crystal & case & method & remark & result \\
\hline
hydroxylated (-111) surface of monoclinic HfO2 with 2.3 terminal and 2.3 bridging OH groups per nm² & C atom (bonded to 2 F and 2 C; one of 4 alike) of intact adsorbed octafluorocyclobutane, coverage = 0.76/nm2 & PBEsol ΔSCF on r²SCAN+rVV10 geometries & its lab check passed, but had no case like this & core-level C 1s binding energy (from the vacuum level of the adsorbate-free surface, calibrated to one measured line) 296.44 eV \\
elementary step CH3N(C)CH2* + * → CH3N(C)CH* + H* on Ni(111) & - & rev-vdW-DF2 & - & C-H distance in the transition state (breaking bond) 1.68 Å; magnitude of the transition state's imaginary frequency (rigid slab) 835 cm-1; net Bader charge on the adsorbate in the transition state -0.57 e; zero-point correction to the forward barrier -0.18 eV \\
low quartz (SiO2) & Cu_i, spin-polarized, total moment 1 μB at charge state +2 and 0 μB at charge state +1, not the lowest-energy structure but a metastable one at charge state +1 & HISS & such values missed their lab check & relaxation energy (charge +2, from the geometry of charge +1) 1.32 eV; relaxation energy (charge +1, from the geometry of charge +2) 1.40 eV \\
single O atom inserted into amorphous Ta4N5 & one simulation cell, energetically preferred site, three Ta atoms at 1.97, 2.15 and 2.20 Å, ZPE neglected & RPBE on rescaled r²SCAN geometries & not checked against measurements; a most stable site has a host atom moved to another place, and a lower one may have been missed; a learned potential made the glass & solution energy at the most stable site (per atom, from triplet O2 gas) -4.01 eV \\
appearance of Cl⁺ from gaseous NbCl5(AsH3) under electron impact (co-products: NbCl4(AsH3) + 2 e⁻) & - & ωB97M-V//ωB97X-D3(BJ) & not checked against measurements & thermochemical threshold energy at 0 K 15.74 eV \\
bare Ir(111) & C atom (bonded to H, 2 C and Zr; one of 5 alike) of intact adsorbed ZrCp(NMe2)3, coverage 0.98 per nm² & PBEsol ΔSCF on r²SCAN+rVV10 geometries & its lab check passed, but had no case like this; at best metastable, as a reacted form is lower; the hole is probably overscreened in this small cell; a charge-transfer final state, so the main line may lie higher & core-level C 1s binding energy (from the Fermi level, calibrated to one measured line) 285.01 eV \\
bare, unpassivated (100) TiN & reacted Si(nPr)Cl3 (split into C3H7Cl2Si (on Ti) and Cl (on Ti)), coverage = 0.86/nm2 & r²SCAN on r²SCAN+rVV10 geometries & other products may be lower & work function with the adsorbate 3.80 eV \\
removal of one neutral fluorine atom from IF2⁺ in vacuum to leave IF⁺ & - & ωB97M-V//ωB97X-D3(BJ) & not checked against measurements & dissociation energy at 0 K 2.58 eV \\
coincidence interface of Ru(0001) with bcc Ta(110) & heterointerface cell of 6:5 surface cells at 19.5°, Ta lattice strained to fit by 0.2% and -1.8% & r²SCAN+rVV10 & not checked against measurements; an idealized interface & work of cleaving inside the Ru, leaving its interfacial layer attached 5.63 J/m² \\
corundum (Al2O3) & (Cl_O–H_i) defect complex, charge 0, atom: Al with 1 H at 1.54 Å, 4 O at 1.79 to 2.30 Å and 1 Cl at 2.38 Å, 1.5 Å from the defect & r²SCAN ΔSCF & such values missed their lab check, which had only other elements & core-level Al 2p binding-energy shift (relative to the perfect crystal) -0.28 eV; initial-state part of the Al 2p shift (relative to the perfect crystal) -0.02 eV; final-state (screening) part of the Al 2p shift (relative to the perfect crystal) -0.26 eV \\
amorphous In-Ga-Zn oxide (In:Ga:Zn = 3:1:2) & In atom (neighbours O at 2.08, 2.10, 2.13, 2.16, 2.21 and 2.47 Å; nearest metal In at 3.12 Å; 5.01 Å from the defect) at an O vacancy (charge +1; the missing O was bonded to 2 In, 1 Ga and 1 Zn; nearest metals In at 1.7 Å, In at 1.9 Å, Ga at 2.2 Å, Zn at 3.0 Å and Ga at 3.4 Å) & r2SCAN meta-GGA & a learned potential made the glass; it may ionize in a larger cell; this form is never the stable one in HSE06 & net s spin on the atom (in its PAW sphere) 0.002 electrons; net p spin on the atom (in its PAW sphere) 0.001 electrons; net d spin on the atom (in its PAW sphere) 0.001 electrons \\
wz-GaN with a cation-site Sc concentration of 58.3% & unstressed single-domain crystal, disorder represented by a single Sc28Ga20N48 quasirandom cell & r2SCAN meta-GGA & the same calculation in r2SCAN+rVV10 missed its lab check & piezoelectric constant d33,f of a clamped film (along c) 32.21 pm/V \\